Within r2SCAN+rVV10, Rb3Bi2Cl6F3 in P-3m1 is found to have an electron density of states mass of 0.69 m_e, an effective density of conduction states at 300 K of 1.4e+19 per cm³, a distance to the next conduction band of 0.73 eV, a hole mass of 1.4 m_e, a hole density of states mass of 2.5 m_e and an effective density of valence states at 300 K of 1e+20 per cm³.
Within r²SCAN, triclinic K2Mg[B6O7(OH)6]2·4H2O in P-1 is found to have a volume of 9.1 Å³/atom.